First-principles data

| crystal | system | theory | remark | result |
|---|---|---|---|---|
| interstitial O in amorphous InGaZnO4 | at a site where it rests at charge 0 as a peroxide ion, with O bonded to Ga at 1.86 Å, and O bonded to Zn at 2.01 Å, In at 2.15 Å, Fermi level at the conduction band minimum, against ½O2 | DFT-r2SCAN | a learned potential made the glass; not checked against measurements, and a related check on crystals missed; a single hole may be bound too weakly; one site in one model | E_f (q = -1) 0.11 eV |
| amorphous SiO2 with 4.1 OH per nm² | band of the torsion of CH3 bonded to N (mixed with the rock of CH3 bonded to N; one mode per cell) at the reacting site before the step O-H* + O-Hf(C5H5)(NMe2)2* → (O)2Hf(C5H5)(NMe2)* + HNMe2 (earlier: HfCp(NMe2)3 binds at O-H and loses NMe2 as HNMe2), 1.5 nm² cell | r²SCAN+rVV10 | not checked against measurements; one small patch, and a learned potential made the glass | infrared intensity per cell for polarization perpendicular to the surface 1.4 km/mol |